{"formula": "glassy Se54As23Sb23", "xc": "r2SCAN with HSE06's shift", "remark": "a learned potential made the glass", "n(1550 nm)": 3.190}
{"formula": "glassy S47Sb40Se13", "xc": "r2SCAN", "remark": "a learned potential made the glass", "low-frequency dielectric constant": 20.3}
{"formula": "glassy Si0.06B0.08C0.86 (ρ = 2.367 g/cm³)", "xc": "r2SCAN+rVV10", "remark": "a learned potential made the glass", "E [GPa]": 269, "mean coordination number": 3.25, "mean bond length [Å]": 1.531, "formation energy [eV per atom]": 0.532, "calculated pressure [GPa]": 0.52}
{"formula": "glassy SiO2-CaO-TiO2-Al2O3 (16.9 mol% CaO, 15.9 mol% TiO2 and 5.8 mol% Al2O3, balance SiO2)", "xc": "r2SCAN+rVV10", "remark": "a learned potential made the glass", "density [g/cm³]": 2.720, "E [GPa]": 76.8, "mean coordination of the cations": 4.54, "mean bond length [Å]": 1.858, "formation energy [eV per atom]": -3.11}
{"formula": "glassy As41Te41Ge18", "xc": "r2SCAN with HSE06's shift", "remark": "a learned potential made the glass", "n(1550 nm)": 4.250}
{"formula": "glassy Sb36Te34Se30", "xc": "r2SCAN with HSE06's shift", "remark": "a learned potential made the glass; this method failed a lab check: Tauc gap, between like materials", "calculated Tauc gap [eV]": 0.870}
{"formula": "glassy As39Se24.6Sb20Te16.4", "xc": "r2SCAN+D3", "remark": "a learned potential made the glass", "calculated band gap excluding tail states [eV]": 1.25}
{"formula": "glassy TiO2-HfO2-TeO2 (20 mol% HfO2 and 12 mol% TeO2, balance TiO2)", "xc": "r2SCAN with HSE06's shift", "remark": "a learned potential made the glass", "calculated Tauc gap [eV]": 3.86, "n(633 nm)": 2.320}
{"formula": "glassy SiO2-TiO2-Al2O3-TeO2 (25.6 mol% SiO2, 13.3 mol% TiO2 and 2.6 mol% Al2O3, balance TeO2)", "xc": "r2SCAN", "remark": "a learned potential made the glass", "low-frequency dielectric constant": 13.9}
{"formula": "glassy Te63Si37", "xc": "r2SCAN", "remark": "a learned potential made the glass", "low-frequency dielectric constant": 11.7}
{"formula": "amorphous Ta75Ti14Hf11 oxide", "xc": "r2SCAN+rVV10", "remark": "a learned potential made the glass", "density [g/cm³]": 7.478, "E [GPa]": 98.5, "mean coordination of the cations": 5.78, "mean bond length [Å]": 1.978, "formation energy [eV per atom]": -3.12}
{"formula": "glassy In0.56Ga0.44O1.5", "xc": "r2SCAN", "remark": "a learned potential made the glass", "low-frequency dielectric constant": 15.5}
{"formula": "glassy Al0.75Sc0.25O1.33N0.12", "xc": "r2SCAN", "remark": "a learned potential made the glass", "low-frequency dielectric constant": 11.0}
{"formula": "melt-quenched amorphous W57P25Ti18", "xc": "r2SCAN", "remark": "a learned potential made the glass", "density [g/cm³]": 13.10, "mean coordination number": 11.8, "mean bond length [Å]": 2.792, "formation energy [eV per atom]": -0.152}
{"formula": "glassy In2O3-HfO2-ZnO (35 mol% HfO2 and 25.2 mol% ZnO, balance In2O3)", "xc": "r2SCAN with HSE06's shift", "remark": "a learned potential made the glass", "n(633 nm)": 2.081}
{"formula": "amorphous Ta69Hf20Si11 oxide", "xc": "r2SCAN with HSE06's shift", "remark": "a learned potential made the glass", "calculated Tauc gap [eV]": 4.75, "n(633 nm)": 2.050}
{"formula": "amorphous Zr57Hf27Ti16 oxide", "xc": "r2SCAN", "remark": "a learned potential made the glass", "low-frequency dielectric constant": 21.7}
{"formula": "glassy SiO2-GeO2-ZrO2-TiO2 (17 mol% GeO2, 12 mol% ZrO2 and 9 mol% TiO2, balance SiO2)", "xc": "r2SCAN with HSE06's shift", "remark": "a learned potential made the glass", "calculated Tauc gap [eV]": 5.10, "n(633 nm)": 1.593}
{"formula": "glassy TiO2-HfO2-Nb2O5 (20.5 mol% HfO2 and 8.1 mol% Nb2O5, balance TiO2)", "xc": "r2SCAN", "remark": "a learned potential made the glass", "low-frequency dielectric constant": 27.9}
{"formula": "amorphous As29Ag22Ge19Se30", "xc": "r2SCAN with HSE06's shift", "remark": "a learned potential made the glass; this method failed a lab check: Tauc gap, between like materials", "calculated Tauc gap [eV]": 0.491}
{"formula": "amorphous Ge23Sb23Se54", "xc": "r2SCAN", "remark": "a learned potential made the glass", "low-frequency dielectric constant": 20.3}
{"formula": "glassy Al0.68Hf0.11La0.11Si0.1O1.23N0.25", "xc": "r2SCAN+rVV10", "remark": "a learned potential made the glass", "density [g/cm³]": 4.411, "E [GPa]": 136, "mean coordination of the cations": 4.78, "mean bond length [Å]": 1.959, "formation energy [eV per atom]": -2.96}
{"formula": "amorphous Si76Al24 oxynitride with 18% N", "xc": "r2SCAN with HSE06's shift", "remark": "a learned potential made the glass", "calculated Tauc gap [eV]": 5.74, "n(633 nm)": 1.611}
{"formula": "glassy Y2O3-ZrO2 (34.2 mol% Y2O3, balance ZrO2)", "xc": "r2SCAN", "remark": "a learned potential made the glass", "low-frequency dielectric constant": 21.5}